DFT results

Formula  Symmetry  System  Method  Remark  Result
La3PdPtGe2  C2/c  -  OFR2  -  density of states within about 0.4 eV of the Fermi level 0.796 states/eV per atom
W2Re2SSe7  P1  neutral F_{i}, periodic cell with 24 atoms  r2SCAN  -  density of states within about 0.4 eV of the Fermi level 0.298 states/eV per atom
Ni5Si  Cmmm  neutral V_{Ni} (site 2 of 3), periodic cell with 36 atoms  PBEsol  -  density of states within about 0.4 eV of the Fermi level 1.170 states/eV per atom; spin polarisation near the Fermi level -10.57 %; largest spin moment on one atom 0.162 μB
Ti13Mo13Si2C24  P1  middle pair  r²SCAN+SOC  -  density of states within about 0.4 eV of the Fermi level 0.125 states/eV per atom
Sc2PdAg  Fm-3m  neutral V_{Ag}, periodic cell with 32 atoms  HSE06  -  density of states within about 0.4 eV of the Fermi level 0.586 states/eV per atom
TaV5Rh2  P-4m2  -  HISS  -  density of states within about 0.4 eV of the Fermi level 0.459 states/eV per atom
PtPdCuSn  I-4m2  Au substituting for Pt, 1 in 8  PBEsol  -  density of states within about 0.4 eV of the Fermi level 0.371 states/eV per atom
PtAl3  Cmcm  -  LAK  -  density of states within about 0.4 eV of the Fermi level 0.248 states/eV per atom
TiTa2  I4/mmm  Hf substituting for Ta, 1 in 18  r2SCAN  -  density of states within about 0.4 eV of the Fermi level 1.494 states/eV per atom
NbAu2Zn3  P4/mmm  -  r²SCAN+SOC  -  density of states within about 0.4 eV of the Fermi level 0.386 states/eV per atom
MoNiB2  Pnma  -  HSE03  -  density of states within about 0.4 eV of the Fermi level 0.213 states/eV per atom
FeCoAs4  P2/m  Pb_{As} (next to 1 As, 2 Co and 1 Fe), 1 in every 16 substituted  PBEsol  doubtful: the average over energy may be far from the value at the Fermi level itself, and can even change the other way  density of states within about 0.4 eV of the Fermi level 0.419 states/eV per atom
FePt6Ni5  Cmmm  neutral V_{Pt} (next to 2 Fe, 6 Ni and 4 Pt), periodic cell with 36 atoms  PBEsol  -  density of states within about 0.4 eV of the Fermi level 1.304 states/eV per atom; spin polarisation near the Fermi level -27.09 %; net spin moment of the cell 24.36 μB; largest spin moment on one atom 3.094 μB
SnPb2Si3C4Ge2  P1  -  r2SCAN  -  density of states within about 0.4 eV of the Fermi level 0.250 states/eV per atom; energy of mixing from Sn3Si3C4Ge2 and Pb3Si3C4Ge2 in the Cm structure -9.326 meV/atom
ScPtPdIn  F-43m  -  HSE06  -  density of states within about 0.4 eV of the Fermi level 0.383 states/eV per atom
TaSe2  P-6m2  Sn substituting for Se (site 1 of 4), 1 in 32  BEEF-vdW  doubtful: the cells may differ in a second way, such as a distortion that only some of them made, so their differences needn't come from the stated change  density of states within about 0.4 eV of the Fermi level 0.536 states/eV per atom